First-principles data

Calculations on Sn3As4 (space group P-43m, No. 215) (under 3 GPa pressure) with r²SCAN yield a volume per atom of 26.4 Å3/atom.